Simulation summary

[r²SCAN+rVV10] pristine Si0.5Ge0.5(100) with buckled dimers in a p(2×2) arrangement, surface Si atom (bonded to 3 Ge, and to N of the adsorbate; 0.4 Å below the adsorbate-free surface's top heavy atom) beside reacted Sn(NMe2)4 (split into C6H18N3Sn (on Ge and Si) and C2H6N (on Si)), coverage 0.82 per nm² (remark: one random arrangement of the alloy; other products may be lower): shortest bond length Si-Ge = 2.39 Å, longest bond length Si-Ge = 2.44 Å, bond length Si-N (to the adsorbate) = 1.74 Å